r2SCAN meta-GGA gives aluminum silicon boron oxide glass (Al0.61Si0.25B0.14O1.625) (remark: a learned potential made the glass) a static relative permittivity of 6.73. r2SCAN meta-GGA gives Sn-Hf-Si-O glass (cation ratio Sn:Hf:Si = 50:30:20) (remark: a learned potential made the glass) a static relative permittivity of 12.7. r2SCAN meta-GGA gives silicon germanium zinc oxide glass (Si0.5Ge0.25Zn0.25O1.75) (remark: a learned potential made the glass) a static relative permittivity of 6.01. r2SCAN meta-GGA gives Se-Ge-Sb glass (31 at.% Ge and 22 at.% Sb, balance Se) (remark: a learned potential made the glass) a static relative permittivity of 26.0.